First-principles data

crystal & space group & theory & elastic constant C44 [GPa] & Poisson's ratio (Hill average) & longitudinal speed of sound in a polycrystal [km/s] & transverse speed of sound in a polycrystal [km/s] & elastic Debye temperature [K] \\
\hline
AuInSnTe₄ & I4̄ & MACE-MPA-0 (machine-learned potential) & 15.24 & 0.303 & 2.486 & 1.321 & 133.8 \\